Computed values

In experiments on unstrained ZnS (cubic, F-43m), the refractive index is 2.36 (polycrystal, at 600 nm, CVD, hot isostatically pressed, multispectral grade). In experiments on unstrained ZnS (phase not stated), the electronic permittivity is 5. Calculations on ZnS in P3m1 (+2% biaxial strain in the (11-20) plane) with r2SCAN yield a lowest zone-centre optic mode frequency (negative when imaginary) of 27.56 cm-1, an average ε∞ of 5.431 and a direction-averaged n(0) of 2.330.
With PBEsol, we obtain for CsRbK2Cd4As4 in C2/m, monoclinic (+2.4% uniaxial strain along [001]) (remark: without LO-TO splitting) an ω_max(Γ) of 196 cm-1.